At the r²SCAN with HSE06's shift level, non-crystalline ZrO2–HfO2–Ta2O5 (80 mol% ZrO2, 14.7 mol% HfO2, 5.3 mol% Ta2O5) (remark: a learned potential made the glass) shows a calculated optical band gap (Tauc) of 5.00 eV and an index of refraction (n) for 633 nm light of 2.178.